Computed values

1. Sn4Si4C5Ge3 (Pm), neutral silicon-site vacancy (V_Si) (site 2 of 4), 32-atom supercell, elemental reference states: PBEsol formation energy 0.86 eV
2. MgO (Fm-3m), neutral O interstitial, 54-atom cell, Mg-rich: PBEsol+D3(BJ) (remark: doubtful: it includes the strain energy of another functional's geometry) formation energy 8.48 eV
3. MgGeNSb (P3m1), neutral N interstitial, 36-atom cell, from the pure elements: LDA (remark: doubtful: it includes the strain energy of another functional's geometry) formation energy 0.49 eV
4. ZrTi3Mo4Si8 (C2), neutral interstitial carbon atom (C_i), 32-atom supercell, elemental reference states: PBE (remark: doubtful: it includes the strain energy of another functional's geometry) formation energy 1.19 eV
5. InAl3C3 (P-6m2), neutral antisite aluminum on the indium sublattice (Al_In), 28-atom supercell, elemental reference states: MACE-MPA-0 (machine-learned potential) formation energy -0.55 eV
6. γ-indium(II) selenide, neutral antisite indium on the selenium sublattice (In_Se) (site 2 of 2), 28-site supercell, μ_In at the In-rich limit: PET-MAD-S 1.6+D3(BJ) (machine-learned potential) formation energy 1.70 eV
7. GeSi2N4 (Pm), neutral antisite germanium on the silicon sublattice (Ge_Si) (site 3 of 4), 28-atom supercell, elemental reference states: PBEsol formation energy 2.33 eV
8. tetragonal lead(II) titanate, neutral titanium self-interstitial (Ti_i), 30-atom supercell, elemental reference states: SevenNet-0 (machine-learned potential) formation energy 0.25 eV
9. Nb2VSi6 (C222), neutral antisite niobium on the vanadium sublattice (Nb_V), 36-atom supercell, elemental reference states: PET-OMat-S (machine-learned potential) formation energy -0.28 eV
10. CuAl7 (C2/m), neutral aluminum-site vacancy (V_Al) (site 3 of 4), 24-site supercell, μ_Al at the Al-rich limit: PBEsol formation energy 0.85 eV
11. Ta2V (I4/mmm), neutral vanadium-site vacancy (v_V), 27-site supercell, μ_Ta at the Ta-rich limit: PET-MAD-S 1.6 (machine-learned potential) formation energy 2.50 eV
12. Ta2VOs (Fm-3m), neutral Ta vacancy, 32-atom cell, from the pure elements: PET-OMat-S (machine-learned potential) formation energy 3.94 eV
13. TiNi2Al (Fm-3m), neutral titanium-site vacancy (V_Ti), 32-atom supercell, elemental reference states: MACE-MPA-0 (machine-learned potential) formation energy 2.51 eV
14. NaH6Al3Se2O14 (R-3m), neutral Se interstitial, 26-atom cell, from the pure elements: MS2 (remark: doubtful: it includes the strain energy of another functional's geometry) formation energy 3.47 eV
15. rock-salt TiN (Fm-3m), neutral Ti vacancy, 32-atom cell, Ti-rich: PBEsol formation energy 3.94 eV
16. ZrMoN2 (P-6), neutral molybdenum-site vacancy (V_Mo) (site 2 of 3), 36-atom supercell, elemental reference states: r2SCAN (remark: doubtful: it includes the strain energy of another functional's geometry) formation energy 4.50 eV